First-principles data

| compound | space group | system | method | remark | dopant solution energy at the solubility limit [eV] |
|---|---|---|---|---|---|
| B18 Si1 W5 | P3m1 | dilute Si dopant | r2SCAN | with the Si on B | 2.80 |
| Mn1 Si16 Zr15 | C2 | dilute Mn dopant | r2SCAN | with the Mn on Si | 0.92 |